Compound & Case & Functional & Remark & Minimum Mo–Mo bond length [angstrom] & Length of the longest molybdenum–molybdenum bond [angstrom] & d(Mo–N_ads) [angstrom] & d(Mo–Hf_ads) [angstrom] \\
\hline
adsorbate-free Mo (110) facet & surface Mo atom (bonded to 10 Mo, and to N and Hf of the adsorbate; 0.2 Å above the adsorbate-free surface's top heavy atom) beside the adsorbed product of the step Hf(NMe2)4 → Hf(NMe2)3* + NMe2*, θ = 0.89 nm⁻² & r2SCAN+rVV10 & the product may have lower forms & 2.65 & 3.25 & 2.26 & 3.49 \\